When MgZn3S3Se in Amm2 (-3% biaxial strain in the (001) plane) is calculated with r²SCAN, the min. optical phonon freq. at Γ (imag. as negative) is 60.49 cm-1, the mean electronic dielectric constant ε_∞ is 5.224 and the isotropically averaged refractive index n(λ → ∞) is 2.286.

We ran HSE06 on AgSnSb in P3m1 (remark: doubtful: it includes the strain energy of another functional's geometry) and found that its ΔE_f is 0.2 eV/atom.

When tetragonal AlAs₂B in P4̄m2 is calculated with PET-MAD-S 1.6 (machine-learned potential), the min. optical phonon freq. at Γ (imag. as negative) is 91.12 cm-1.

When rhombohedral Al₃As₂InP₂ in R3m (pressure: 2 GPa) is calculated with r²SCAN, the min. optical phonon freq. at Γ (imag. as negative) is 52.71 cm-1, the mean electronic dielectric constant ε_∞ is 8.208, the isotropically averaged refractive index n(λ → ∞) is 2.865 and the birefringence Δn (n_e − n_o) is 0.027.

We ran LDA on HfCoNiSi3 in R3m (at 2 GPa) and found that its mean density of states in a window of roughly ±0.2 eV centred on E_F is 0.350 states/eV per atom.

We ran r2SCAN+D3(BJ) on HfZr2TiO8 in I-42m and found that its cell volume per atom is 11 Å^3/atom.

We ran MACE-MPA-0 (machine-learned potential) on TiFeNiSi2 in I-4m2 and found that its min. optical phonon freq. at Γ (imag. as negative) is 149.7 cm-1.

When hexagonal Al₃NiTa₂ in P6₃/mmc (pressure: 20 GPa) is calculated with r2SCAN+rVV10, the theoretical energy gap is 0.0 eV.

We ran r²SCAN on trigonal In₂Se in P3̄m1 (same cell size and shape as In₂Te) and found that its average nearest-neighbor distance is 3.042 Å and its mean Se-site bond distance (CN = 6) is 3.042 Å.

We ran AM05 on orthorhombic Ag₂Au in Immm and found that its mean density of states in a window of roughly ±0.2 eV centred on E_F is 0.272 states/eV per atom and its mean magnitude of the group velocity on the Fermi surface is 11.36 10⁵ m/s.

We ran r²SCAN on Ti3Zn2Al in P4/mmm and found that its ΔE_f is -0.3 eV/atom.

When triclinic AgCuO₁₀Se₄ in P1̄ is calculated with HSE06+D3(BJ), the ΔE_f is -0.6 eV/atom.

When tetragonal Bi₂CdGe in I4̄2d is calculated with r²SCAN, the cell volume per atom is 35 Å^3/atom.

We ran PBEsol on monoclinic BeMg₃O₄ in Cm and found that its m_h* (harmonic average over directions) is 1.121 m₀ and its highest Γ-point phonon frequency of the simulation cell is 717.3 cm-1.

When rhombohedral NaRhSSe in R3m is calculated with PET-OMAD-S (machine-learned potential), the cell volume per atom is 19 Å^3/atom.

We ran RPA@r2SCAN on trigonal Ga₃Pd₂ in P3̄m1 and found that its ΔE_f is -0.6 eV/atom.

When cubic Cs₂F₆NaZn in Fm3̄m (pressure: 4 GPa) is calculated with AM05, the cell volume per atom is 15 Å^3/atom.

When monoclinic LuN₃W in Pm is calculated with EV93, the m_h* (harmonic average over directions) is 0.421 m₀.

We ran HSE06 on orthorhombic AuCl₃Rb₄ in Cmmm (same cell size and shape as Rb₄AuBr₃) and found that its theoretical energy gap is 3.9 eV.

When TaPdCu4 in F-43m is calculated with PBEsol+DMFT, the theoretical energy gap is 0.0 eV.

When rhombohedral Hg₂Se₄TeZn₃ in R3m (pressure: 4 GPa) is calculated with r2SCAN+D3(BJ), the theoretical energy gap is 0.3 eV.

We ran PBEsol+D3 on orthorhombic Br₄Cu₂KLi in I222 (under uniaxial strain of -0.5% in the [010] direction) (remark: without LO-TO splitting) and found that its highest-frequency Γ mode without LO–TO splitting is 357 cm-1.

We ran PBEsol on AlLa in Pm-3m and found that its bulk modulus B_0 is 55 GPa.

When As2Se3 in C2/m (-1.5% uniaxial strain along [010], other dimensions held) is calculated with MACE-MPA-0+D3(BJ) (machine-learned potential), the min. optical phonon freq. at Γ (imag. as negative) is 47.83 cm-1.